DFT results

[r²SCAN] CrB-type CaSi in Cmcm, (001)-oriented surface, slab thickness = 9.7 Å (remark: doubtful: it includes the strain energy of another functional's geometry): surface energy = 0.80 J/m²